[PBE] rutile hafnium oxide(0 0 1) (space group #136), 8.1 Å slab: surface formation energy = 2.0 J/m^2